According to DFT-PBEsol, LiZrPtTl (F-43m) (remark: without LO-TO splitting) has a highest-frequency Γ mode without LO–TO splitting of 356 cm⁻¹.

At the r2SCAN+rVV10 level, Ag2Si (R-3m) (on the lattice of Li2Si) shows a mean density of states in a window of roughly ±0.2 eV centred on E_F of 0.218 states/eV per atom.

According to DFT-PBEsol, Ba2Zn2SiPb (P-6m2) (+0.75% shear strain between [1-100] and [11-20]) has a mean density of states in a window of roughly ±0.2 eV centred on E_F of 0.367 states/eV per atom, a strain energy of 0.159 meV per atom and a shearing stress of 0.222 GPa.

According to hybrid DFT (HSE06), LiSrP (P-6m2) (+1.2% biaxial strain in the (11-20) plane) has a lattice parameter a of 4.306 angstrom, a c-axis length of 4.291 angstrom, a ρ_calc of 3.050 g cm⁻³, a mean nearest-neighbour distance of 2.733 angstrom, a shortest bond length from Sr to its first coordination sphere of 3.263 angstrom and a d_max from Sr to its first coordination shell of 3.303 angstrom.

According to DFT (r2SCAN), InP (P4_2/mnm) has a computed lowest direct band-gap energy E_dir of 1.176 eV. When InP (cubic (-43m), F-43m) is measured, the band gap is 1.35 eV.

According to DFT (LDA), Mg5S4Te (I-4m2) has an elastic-constant Debye temperature T_D of 290.3 K.

According to DFT-PBEsol, BaLuPd2P2 (P-3m1) has a compression modulus of 98 GPa.

At the hybrid DFT (HSE06) level, rock-salt CaO (-1.6% biaxial strain in the (111) plane) shows a computed lowest direct band-gap energy E_dir of 5.620 eV. As measured, unstrained CaO (NaCl type, Fm-3m) has a smallest direct gap of 6.88 eV (single crystal, 2 K, direct gap at X point).

At the DFT-PBEsol level, Hg2ZnSSe2 (Cm) shows a volume per atom of 25 Å^3/atom.

According to DFT (LDA), ordered Ga2CS0.5Se0.5 (I-4) has an effective mass of electrons of 0.31 m_0.

At the DFT (r2SCAN) level, Sr2Fe2OS2Br2 (I4/mmm) shows a heat of formation of -1.5 eV per atom.

At the hybrid DFT (HSE06) level, chalcopyrite ZnGeSb2 (-3% biaxial strain in the (001) plane) shows a computed lowest direct band-gap energy E_dir of 0.535 eV, a strain energy of 14.92 meV per atom and an average of the two in-plane principal stresses (tension taken as positive) of -2.851 GPa.